Computed values

junction between β-Al0.25In0.5Ga1.25O3 and β-Ga1.5In0.5O3 on a (001) β-Al0.25In0.5Ga1.25O3 substrate
functional: a dielectric-dependent hybrid with spin–orbit coupling
remark: this method failed a lab check: barrier for holes
valence band offset (first layer relative to the second layer): 0.0732 eV

junction between BaZrO3 and PbHfO3 on a (001) BaZrO3 substrate
functional: a dielectric-dependent hybrid with spin–orbit coupling
valence band offset (first layer relative to the second layer): -0.893 eV
theoretical band gap Eg of the first layer: 5.16 eV
theoretical band gap Eg of the second layer: 2.97 eV